DFT results

With LAK on r2SCAN geometries, we obtain for an In atom (neighbours O at 2.16, 2.18, 2.19 and 2.33 Å; H at 1.73 Å; nearest metal In at 3.16 Å; 1.73 Å from the defect) at interstitial H (charge -1; as H on metal; nearest metals In at 1.7 Å, Ga at 3.1 Å, Ga at 3.5 Å, Zn at 3.7 Å and Ga at 3.7 Å) in amorphous InGaZnO4 of low density (5.24 g/cm³) (remark: such values missed their lab check, which had only other elements; a learned potential made the glass; usually not the lowest form at this charge; the sign means little, as η is near 1) a quadrupole coupling C_Q of ¹¹⁵In of -443 MHz and a field-gradient asymmetry η of 0.98.